First-principles data

transition-state theory on rev-vdW-DF2//r²SCAN+rVV10 gives the reaction benzaldehyde → C7H5O* + H* (by C-H scission) on bare Mo(110) (1.12 nm² cell, gas at 10 Pa) (remark: this method missed its lab check on sticking probabilities; assumes that the H is carried off) a log10 of the site-normalized net reaction rate in s⁻¹ at 150 °C, with competing channels neglected of 4.4, a log10 of the site-normalized net reaction rate in s⁻¹ at 250 °C, with competing channels neglected of 4.3, a log10 of the site-normalized net reaction rate in s⁻¹ at 350 °C, with competing channels neglected of 4.3 and a log10 of the site-normalized net reaction rate in s⁻¹ at 450 °C, with competing channels neglected of 4.3. transition-state theory on rev-vdW-DF2//r²SCAN+rVV10 gives the reaction MoCl5 → MoCl4* + Cl* at a full inhibitor layer of aniline (bound by aniline + OH* → C6H6N* + H2O; 3.9 per nm²), less one molecule per cell, on a-Ta<sub>2</sub>O<sub>5</sub> (4.7 OH/nm²) (1.27 nm² slab cell, gas phase at 10 Pa) (remark: not checked against measurements; a product has no bond to the surface, and might desorb; an unconfirmed saddle; one patch of a glass that a learned potential made; the adsorbed precursor is ionized, so this holds only at about one per cell; the product can fall back, so it assumes a further step that takes 1 s; the slab has a lower form; with estimated vibrations) a log10 of the site-normalized net reaction rate in s⁻¹ at 250 °C, with competing channels neglected of -7.3, a log10 of the site-normalized net reaction rate in s⁻¹ at 400 °C, with competing channels neglected of -8.6 and a log10 of the site-normalized net reaction rate in s⁻¹ at 550 °C, with competing channels neglected of -9.4. transition-state theory on r²SCAN+rVV10 gives the reaction O-H* + MoO2Cl2 → O-MoO2Cl* + HCl at a full inhibitor layer of 1,2,4-triazole (bound by triazole + OH* → C2H2N3* + H2O; 3.4 per nm²), less one molecule per cell, on a-SiO<sub>2</sub> (4.1 OH/nm²) (1.45 nm² slab cell, gas phase at 10 Pa) (remark: not checked against measurements; one patch of a glass that a learned potential made; the slab has a lower form; with estimated vibrations) a log10 of the site-normalized net reaction rate in s⁻¹ at 250 °C, with competing channels neglected of 1.3, a log10 of the site-normalized net reaction rate in s⁻¹ at 400 °C, with competing channels neglected of 1.0 and a log10 of the site-normalized net reaction rate in s⁻¹ at 550 °C, with competing channels neglected of 0.8. transition-state theory on ωB97M-V//r²SCAN+rVV10 predicts that the reaction BuSH → SBu* + H* (by S-H scission; BuSH = butanethiol) on amorphous HfO<sub>2</sub> surface with 6.7 F atoms per nm² (1.19 nm² slab cell, gas phase at 10 Pa) (remark: r2SCAN+rVV10 missed its lab check on sticking probabilities; includes a rearrangement of the surface; one patch of a glass that a learned potential made; the product can fall back, so it assumes a further step that takes 1 s; the slab has a lower form; with estimated vibrations) has a log10 of the site-normalized net reaction rate in s⁻¹ at 150 °C, with competing channels neglected of -11.0, a log10 of the site-normalized net reaction rate in s⁻¹ at 250 °C, with competing channels neglected of -10.5, a log10 of the site-normalized net reaction rate in s⁻¹ at 350 °C, with competing channels neglected of -11.1 and a log10 of the site-normalized net reaction rate in s⁻¹ at 450 °C, with competing channels neglected of -11.5. transition-state theory on r²SCAN+rVV10 predicts that the reaction Si(nPr)(OMe)3 → Si(nPr)(OMe)2* + OMe* (Si(nPr)(OMe)3 = trimethoxy(propyl)silane) on clean (0001) surface of ruthenium (1.01 nm² slab cell, gas phase at 10 Pa) (remark: this method missed its lab check on sticking probabilities; the product can fall back, so it assumes a further step that takes 1 s) has a log10 of the site-normalized net reaction rate in s⁻¹ at 150 °C, with competing channels neglected of 4.3, a log10 of the site-normalized net reaction rate in s⁻¹ at 250 °C, with competing channels neglected of 4.0, a log10 of the site-normalized net reaction rate in s⁻¹ at 350 °C, with competing channels neglected of 2.1 and a log10 of the site-normalized net reaction rate in s⁻¹ at 450 °C, with competing channels neglected of -0.5. transition-state theory on rev-vdW-DF2//r²SCAN+rVV10 predicts that the reaction [C4H12NSi]* + Ru(tmm)(CO)3 → [C4H12NSi]Ru(tmm)(CO)2* + CO (Ru(tmm)(CO)3 = tricarbonyl(trimethylenemethane)ruthenium) at a full inhibitor layer of bis(dimethylamino)dimethylsilane (bound by SiMe2(NMe2)2 + H* → SiC4H12N* + C2H7N; 1.9 per nm²), less one molecule per cell, on disordered RuO2 layer on Ru(0001), with 3.8 OH per nm² (a model of ruthenium's native oxide) (1.57 nm² cell, gas at 10 Pa) (remark: not checked against measurements; an unconfirmed saddle; its electronic state is in doubt; one patch of a glass that a learned potential made; the separated products may be too high; with estimated vibrations) has a log10 of the site-normalized net reaction rate in s⁻¹ at 150 °C, with competing channels neglected of -17.5, a log10 of the site-normalized net reaction rate in s⁻¹ at 250 °C, with competing channels neglected of -14.4 and a log10 of the site-normalized net reaction rate in s⁻¹ at 350 °C, with competing channels neglected of -12.3. transition-state theory on r²SCAN+rVV10 gives the reaction N-H* + MoCl5 → N-MoCl4* + HCl at a full inhibitor layer of CF3COOH (bound by CF3COOH + NH2* → C2O2F3* + NH3; 3.4 per nm²), less one molecule per cell, on amorphous Si<sub>3</sub>N<sub>4</sub> surface with 4.3 NH<sub>2</sub> nm⁻² and 4.3 NH nm⁻² (1.16 nm² slab cell, gas phase at 10 Pa) (remark: not checked against measurements; its edge-sharing tetrahedra may be unusually reactive; one patch of a glass that a learned potential made; the slab has a lower form; with estimated vibrations) a log10 of the site-normalized net reaction rate in s⁻¹ at 250 °C, with competing channels neglected of -2.6, a log10 of the site-normalized net reaction rate in s⁻¹ at 400 °C, with competing channels neglected of -2.2 and a log10 of the site-normalized net reaction rate in s⁻¹ at 550 °C, with competing channels neglected of -2.0. transition-state theory on r²SCAN+rVV10 predicts that the reaction [S]* + Ta(NtBu)(NMe2)3 → NMe2* + [S]Ta(NtBu)(NMe2)2 (Ta(NtBu)(NMe2)3 = (tert-butylimido)tris(dimethylamido)tantalum) at a full inhibitor layer of butanethiol (bound by BuSH → C4H9* + S* + ½ H2; 2.7 per nm²), less one molecule per cell, on bare W(110) (1.48 nm² cell, gas at 10 Pa) (remark: not checked against measurements; with estimated vibrations) has a log10 of the site-normalized net reaction rate in s⁻¹ at 150 °C, with competing channels neglected of -30.8, a log10 of the site-normalized net reaction rate in s⁻¹ at 250 °C, with competing channels neglected of -24.5 and a log10 of the site-normalized net reaction rate in s⁻¹ at 350 °C, with competing channels neglected of -20.3. transition-state theory on rev-vdW-DF2//r²SCAN+rVV10 gives the reaction O-[C4H12NSi]* + Ru(EtCp)2 → O-Ru(EtCp)* + [C4H12NSi]EtCp (Ru(EtCp)2 = bis(ethylcyclopentadienyl)ruthenium) at a full inhibitor layer of bis(dimethylamino)dimethylsilane (bound by SiMe2(NMe2)2 + H* → SiC4H12N* + C2H7N; 1.8 per nm²), less one molecule per cell, on a-Al<sub>2</sub>O<sub>3</sub> (7.2 OH/nm²) (1.11 nm² slab cell, gas phase at 10 Pa) (remark: not checked against measurements; a higher saddle may lie on the way; from a constrained structure, not a true saddle; one patch of a glass that a learned potential made; the slab has a lower form; with estimated vibrations) a log10 of the site-normalized net reaction rate in s⁻¹ at 150 °C, with competing channels neglected of -39.4, a log10 of the site-normalized net reaction rate in s⁻¹ at 250 °C, with competing channels neglected of -32.0 and a log10 of the site-normalized net reaction rate in s⁻¹ at 350 °C, with competing channels neglected of -27.2. transition-state theory on optB88-vdW//r²SCAN+rVV10 predicts that the reaction MoCl5 → MoCl4* + Cl* at a full inhibitor layer of acetic acid (bound by AcOH + OH* → C2H3O2* + H2O; 4.1 per nm²), less one molecule per cell, on a-TiO<sub>2</sub> (4.1 OH/nm²) (1.46 nm² slab cell, gas phase at 10 Pa) (remark: not checked against measurements; one patch of a glass that a learned potential made; the product can fall back, so it assumes a further step that takes 1 s; with estimated vibrations) has a log10 of the site-normalized net reaction rate in s⁻¹ at 250 °C, with competing channels neglected of -6.9, a log10 of the site-normalized net reaction rate in s⁻¹ at 400 °C, with competing channels neglected of -8.5 and a log10 of the site-normalized net reaction rate in s⁻¹ at 550 °C, with competing channels neglected of -9.5. transition-state theory on optB88-vdW//r²SCAN+rVV10 predicts that the reaction RuCp2 → C10H9Ru* + H* (by C-H scission; RuCp2 = bis(cyclopentadienyl)ruthenium) at a full inhibitor layer of acetylacetone (enol) (bound by Hacac → C5H7O2* + ½ H2; 2.7 per nm²) on clean (111) surface of copper (1.48 nm² slab cell, gas phase at 10 Pa) (remark: not checked against measurements; assumes that the H is carried off; the inhibitors move aside, over an unknown barrier; with estimated vibrations) has a log10 of the site-normalized net reaction rate in s⁻¹ at 150 °C, with competing channels neglected of -11.0, a log10 of the site-normalized net reaction rate in s⁻¹ at 250 °C, with competing channels neglected of -8.8 and a log10 of the site-normalized net reaction rate in s⁻¹ at 350 °C, with competing channels neglected of -7.3. transition-state theory on r²SCAN+rVV10 gives the reaction [C4H10O3P]H* + MoO2Cl2 → [C4H10O3P]MoOCl2(OH)* at a full inhibitor layer of butylphosphonic acid (bound by BuPO3H2 + OH* → PC4H10O3* + H2O; 4.5 per nm²), less one molecule per cell, on hydroxylated m-ZrO<sub>2</sub>(-111) with 4.5 bridging OH/nm² (1.33 nm² slab cell, gas phase at 10 Pa) (remark: not checked against measurements; a chelated product may be lower; an unconfirmed saddle; the product can fall back, so it assumes a further step that takes 1 s; the reference layer relaxed to a lower form; with estimated vibrations) a log10 of the site-normalized net reaction rate in s⁻¹ at 250 °C, with competing channels neglected of -13.5, a log10 of the site-normalized net reaction rate in s⁻¹ at 400 °C, with competing channels neglected of -13.8 and a log10 of the site-normalized net reaction rate in s⁻¹ at 550 °C, with competing channels neglected of -13.9. transition-state theory on r²SCAN+rVV10 gives the reaction CF3C2H4SH → C3H4F3S* + H* (by C-H scission, with the H going to the surface's N) on pristine (100) surface of TiN (1.16 nm² slab cell, gas phase at 10 Pa) (remark: this method missed its lab check on sticking probabilities; the product can fall back, so it assumes a further step that takes 1 s; with estimated vibrations) a log10 of the site-normalized net reaction rate in s⁻¹ at 150 °C, with competing channels neglected of -9.5, a log10 of the site-normalized net reaction rate in s⁻¹ at 250 °C, with competing channels neglected of -10.5, a log10 of the site-normalized net reaction rate in s⁻¹ at 350 °C, with competing channels neglected of -11.0 and a log10 of the site-normalized net reaction rate in s⁻¹ at 450 °C, with competing channels neglected of -11.4. transition-state theory on r²SCAN+rVV10 predicts that the reaction HfCp2Me2 → Hf(C5H5)Me2* + C5H5* (HfCp2Me2 = bis(cyclopentadienyl)dimethylhafnium) on bare Pt(111) (1.07 nm² cell, gas at 10 Pa) (remark: this method missed its lab check on sticking probabilities; a higher saddle may lie on the way; a lower, reacted state exists; its electronic state is in doubt; the product can fall back, so it assumes a further step that takes 1 s) has a log10 of the site-normalized net reaction rate in s⁻¹ at 150 °C, with competing channels neglected of 4.1, a log10 of the site-normalized net reaction rate in s⁻¹ at 250 °C, with competing channels neglected of 4.1, a log10 of the site-normalized net reaction rate in s⁻¹ at 350 °C, with competing channels neglected of 4.0 and a log10 of the site-normalized net reaction rate in s⁻¹ at 450 °C, with competing channels neglected of 3.1. transition-state theory on r²SCAN+rVV10 gives the reaction BuPO3H2 → C4H10O3P* + H* (by C-H scission; BuPO3H2 = butylphosphonic acid) on bare Co(0001) (1.47 nm² cell, gas at 10 Pa) (remark: this method missed its lab check on sticking probabilities; assumes that the H is carried off; with estimated vibrations) a log10 of the site-normalized net reaction rate in s⁻¹ at 150 °C, with competing channels neglected of 0.2, a log10 of the site-normalized net reaction rate in s⁻¹ at 250 °C, with competing channels neglected of 2.6, a log10 of the site-normalized net reaction rate in s⁻¹ at 350 °C, with competing channels neglected of 3.2 and a log10 of the site-normalized net reaction rate in s⁻¹ at 450 °C, with competing channels neglected of 2.6. transition-state theory on r²SCAN+rVV10 predicts that the reaction O-H* + Ru(EtCp)2 → O-Ru(EtCp)* + EtCpH (Ru(EtCp)2 = bis(ethylcyclopentadienyl)ruthenium) at a full inhibitor layer of acetylacetone (enol) (bound by Hacac + OH* → C5H7O2* + H2O; 2.8 per nm²), less one molecule per cell, on wurtzite CoO(0001) with 5.7 bridging OH per nm² (a model of cobalt's native oxide) (1.40 nm² cell, gas at 10 Pa) (remark: not checked against measurements; an unconfirmed saddle; other bonds change too; with estimated vibrations) has a log10 of the site-normalized net reaction rate in s⁻¹ at 150 °C, with competing channels neglected of -26.1, a log10 of the site-normalized net reaction rate in s⁻¹ at 250 °C, with competing channels neglected of -21.3 and a log10 of the site-normalized net reaction rate in s⁻¹ at 350 °C, with competing channels neglected of -18.0. transition-state theory on rev-vdW-DF2//r²SCAN+rVV10 predicts that the reaction O-[C3H9Si]* + Ru(EtCp)2 → O-Ru(EtCp)* + [C3H9Si]EtCp (Ru(EtCp)2 = bis(ethylcyclopentadienyl)ruthenium) at a full inhibitor layer of (dimethylamino)trimethylsilane (bound by SiMe3(NMe2) + H* → SiC3H9* + C2H7N; 3.4 per nm²) on Si(100)-(2×1), with one OH and one H on each dimer, and every OH on the same side of the row (1.18 nm² cell, gas at 10 Pa) (remark: not checked against measurements; crowded by its periodic images; from a constrained structure, not a true saddle; the final products' energy is unknown; with estimated vibrations) has a log10 of the site-normalized net reaction rate in s⁻¹ at 150 °C, with competing channels neglected of -76.9, a log10 of the site-normalized net reaction rate in s⁻¹ at 250 °C, with competing channels neglected of -62.8 and a log10 of the site-normalized net reaction rate in s⁻¹ at 350 °C, with competing channels neglected of -53.2.